DFT results

Formula; Case; Theory; Remark; Result
a-In-Zn-O (cation ratio In:Zn = 2:1); "In atom (bonded to 5 O; 3.96 Å from the defect) at an O vacancy holding two H (charge +2; as one H on metal and a hydroxyl; the missing O was bonded to 4 In; nearest metals In at 1.9 Å, In at 2.4 Å, In at 2.5 Å, In at 2.9 Å and Zn at 3.5 Å)"; LAK on r2SCAN geometries; "such values missed their lab check, which had only other elements; a learned potential made the glass"; quadrupole coupling C_Q of ¹¹⁵In 407 MHz
a-In-Zn-O (cation ratio In:Zn = 5:1); "In atom (bonded to 6 O; 3.76 Å from the defect) at an O vacancy (charge +2; the missing O was bonded to 3 In; nearest metals In at 2.1 Å, In at 2.1 Å, In at 2.7 Å, Zn at 3.0 Å and In at 3.8 Å)"; DFT-r2SCAN; "such values missed their lab check, which had only other elements; a learned potential made the glass"; "quadrupole coupling C_Q of ¹¹⁵In 340 MHz; field-gradient asymmetry η 0.75"
a-In-Ga-O (cation ratio In:Ga = 3:1); "In atom (with a share of the trapped electrons; neighbours O at 2.14, 2.16, 2.33 and 2.48 Å; nearest metal In at 2.90 Å; 4.56 Å from the defect) at interstitial H (charge -1; as a hydroxyl; nearest metals Ga at 2.4 Å, In at 2.4 Å, In at 2.5 Å, In at 2.7 Å and In at 3.5 Å)"; DFT-r2SCAN; "such values missed their lab check, which had only other elements; a learned potential made the glass; metals trap two of the electrons, and in HSE06 such forms are almost never as stable as charge +1; includes a lasting rearrangement of the glass"; "quadrupole coupling C_Q of ¹¹⁵In -416 MHz; field-gradient asymmetry η 0.23"
In-Ga-Zn oxide (amorphous, 2:1:2 metal atomic ratio); "In atom (bonded to 5 O; 3.17 Å from the defect) at interstitial H (charge -1; as H on metal; nearest metals Zn at 1.7 Å, Zn at 1.7 Å, In at 3.2 Å, In at 3.2 Å and Zn at 3.5 Å)"; DFT-r2SCAN; "such values missed their lab check, which had only other elements; a learned potential made the glass; usually not the lowest form at this charge"; "quadrupole coupling C_Q of ¹¹⁵In 308 MHz; field-gradient asymmetry η 0.38"